Mn2BaO4 (#14)
functional: r2SCAN+U
density: 5.18 g/cm³
energy relative to the most stable decomposition products: 8 meV atom⁻¹

Sn2O3 (#148)
functional: r²SCAN
density: 5.34 g/cm³
energy relative to the most stable decomposition products: 58 meV atom⁻¹
cohesion energy: 4.59 eV/atom

Pb3Ba2O8 (#12)
functional: r²SCAN
density: 7.37 g/cm³
energy relative to the most stable decomposition products: 2 meV atom⁻¹
cohesion energy: 4.40 eV/atom

SnAu2HgTeS3 (#8)
functional: r2SCAN+rVV10
density: 7.49 g/cm³
energy relative to the most stable decomposition products: 158 meV atom⁻¹
cohesion energy: 3.06 eV/atom

Nd5ThSb6 (C2/m)
functional: r2SCAN+rVV10
density: 7.20 g/cm³
energy relative to the most stable decomposition products: -7 meV atom⁻¹
N(E_F): 0.21 per eV per atom

AgCu2SbS4 (I-42m)
functional: r²SCAN
density: 4.84 g/cm³
energy relative to the most stable decomposition products: 19 meV atom⁻¹
cohesion energy: 3.38 eV/atom

Ga6V10C (#162)
functional: r²SCAN
density: 6.91 g/cm³
energy relative to the most stable decomposition products: 7 meV atom⁻¹
cohesion energy: 4.55 eV/atom
N(E_F): 0.63 per eV per atom

BiTeSe3 (#11)
functional: r2SCAN+rVV10
density: 6.12 g/cm³
energy relative to the most stable decomposition products: 127 meV atom⁻¹
cohesion energy: 2.73 eV/atom
N(E_F): 0.30 per eV per atom

double perovskite WZnBa2O6
functional: r²SCAN
density: 7.67 g/cm³
energy relative to the most stable decomposition products: -17 meV atom⁻¹
cohesion energy: 5.76 eV/atom

K2Cu9CdV6O26 (Pm)
functional: r2SCAN+U
density: 4.57 g/cm³
energy relative to the most stable decomposition products: 6 meV atom⁻¹

Mg3WO6 (R-3)
functional: r2SCAN+U
density: 5.37 g/cm³
energy relative to the most stable decomposition products: 34 meV atom⁻¹

Zn5Te4Se (#156)
functional: r²SCAN
density: 5.55 g/cm³
energy relative to the most stable decomposition products: 23 meV atom⁻¹
cohesion energy: 2.50 eV/atom